Computed values

Ge (Im-3m) by SCAN → density of states within about 0.2 eV of the Fermi energy 0.472 states/eV per atom, average band velocity magnitude at EF 16.53 10⁵ m/s